{"compound": "ordered CdS0.6Se0.4", "space_group": "Cm, #8", "method": "r²SCAN", "average volume per atom [Å³ per atom]": 26.7}
{"compound": "β-nickel diarsenide", "method": "WC", "remark": "doubtful: it includes the strain energy of another functional's geometry", "formation energy per atom [eV per atom]": -0.29}
{"compound": "CdInGaO4", "space_group": "Imma", "system": "neutral Cd vacancy, 28-atom cell", "method": "GGA-PBEsol", "computed largest Eg near the Fermi energy [eV]": 0.695, "computed ε(lowest unoccupied) − ε(highest occupied) [eV]": 0.000}
{"compound": "HfTiSi2", "space_group": "Pmc21", "system": "(010) surface, 10.2 Å film", "method": "PW91", "density of states within about 0.2 eV of the Fermi energy [states/eV per atom]": 0.678}
{"compound": "Sc4AlN5", "space_group": "C2/m", "system": "(100) surface, 4.5 Å film", "method": "optB86b-vdW", "work function Φ [eV]": 3.69}
{"compound": "ordered SrClBr0.5I0.5", "space_group": "R3m, #160", "system": "(11-20) surface plane, 4.8 Å thick layer", "method": "PBE+D3", "remark": "doubtful: it includes the strain energy of another functional's geometry", "surface energy σ [J/m2]": 0.26}
{"compound": "MgGeN2", "space_group": "P3m1", "system": "Bi substituting for Ge, under -0.5% of biaxial strain in the (0001) plane (on the ordered crystal's own axes), 1 in 9", "method": "LAK", "remark": "doubtful", "net μ_spin per cell [μ_B]": 0.997, "maximum spin magnetic moment on a single atom [μ_B]": 0.193}
{"compound": "BeZrB", "space_group": "P-6m2", "method": "GGA-PBEsol", "density of states within about 0.4 eV of the Fermi energy [states/eV per atom]": 0.443}
{"compound": "Al4C4Th", "space_group": "I4/m, #87", "system": "neutral V(C) center, 27-atom supercell, elemental reference states", "method": "r²SCAN+SOC", "remark": "doubtful: it includes the strain energy of another functional's geometry", "E_f [eV]": 1.81}
{"compound": "ordered PbSe0.5Te0.5", "space_group": "R-3m, #166", "system": "neutral Te(i) center, 28-atom supercell, elemental reference states", "method": "DFT-LDA", "remark": "doubtful", "E_f [eV]": 2.25}
{"compound": "Zn2TiSnO6", "space_group": "R3", "method": "PET-MAD-S 1.6 (machine-learned potential)", "ΔE_mix vs. R3c ZnTiO3 and R3c ZnSnO3 [meV atom⁻¹]": 13.13}
{"compound": "RhCo", "space_group": "R-3m", "system": "(10-10) surface, 6.1 Å film", "method": "GGA-PBE", "density of states within about 0.2 eV of the Fermi energy [states/eV per atom]": 1.567, "spin polarization ratio near the Fermi energy [%]": -33.11, "maximum spin magnetic moment on a single atom [μ_B]": 1.995}
{"compound": "CoFe4", "space_group": "I4/m, #87", "method": "GGA-PBEsol", "average volume per atom [Å³ per atom]": 11.0}
{"compound": "cotunnite-type CaH2", "space_group": "Pnma", "system": "neutral Ca vacancy, 24-atom cell", "method": "r²SCAN", "mean outward relaxation of the nearest neighbours around the defect [Å]": 0.422, "largest displacement of a host atom [Å]": 2.780}
{"compound": "AsBrMo", "system": "two-dimensional (2D) nanosheet", "method": "HSEsol", "remark": "doubtful", "EA [eV]": 4.98}
{"compound": "ordered Sn0.25Si0.75", "space_group": "R3m, #160", "system": "neutral V(Sn) center, 28-atom host supercell, Si-rich regime", "method": "AM05", "E_f [eV]": 2.91}
{"compound": "CaCl6Mg2", "space_group": "C2/m, #12", "system": "two-dimensional (2D) nanosheet, 2-layer-thick film", "method": "HSE", "computed minimum vertical band gap [eV]": 6.939}
{"compound": "Fe3MnNiPt", "space_group": "P4mm, #99", "system": "(110) surface plane, 5.4 Å thick layer", "method": "GGA-PBEsol", "average nearest-neighbor distance [Å]": 2.476, "slab thickness between the outermost nuclei [Å]": 3.928, "shortest nearest-neighbor distance [Å]": 2.375}
{"compound": "AgAl3Cu2", "space_group": "C2, #5", "system": "(100) surface plane, 6.8 Å thick layer", "method": "optB88-vdW", "remark": "doubtful: it includes the strain energy of another functional's geometry", "surface energy σ [J/m2]": 0.70}
{"compound": "ordered Sn0.8Ge0.2Se0.2Te0.8", "space_group": "Cm, #8", "system": "neutral Ge(Sn) center (site 4 of 4), calculated in a cell of 30 atoms", "method": "GGA-PBEsol", "mean outward relaxation of the nearest neighbours around the defect [Å]": -0.098, "largest displacement of a host atom [Å]": 0.122}
{"compound": "BiCuOSe", "space_group": "P4/nmm, #129", "system": "(100) surface plane, 3.9 Å thick layer", "method": "DFT-LDA", "E_vac − E_VBM [eV]": 3.98}
{"compound": "Al6MoNb", "space_group": "P4/mmm, #123", "system": "neutral O(i) center, calculated in a cell of 32 atoms", "method": "r²SCAN", "remark": "doubtful", "density of states within about 0.4 eV of the Fermi energy [states/eV per atom]": 0.335}
{"compound": "C2SiW", "space_group": "P3m1, #156", "system": "neutral Si(W) center (site 2 of 2), (0001) biaxial strain ε = -0.5% (indexed on the ordered crystal's axes), 32 atoms per cell", "method": "GGA-PBEsol", "mean outward relaxation of the nearest neighbours around the defect [Å]": -0.140, "largest displacement of a host atom [Å]": 0.325}
{"compound": "Pb4TeSe3", "space_group": "Pm-3m", "method": "GGA-PBEsol", "a-axis length [Å]": 6.198}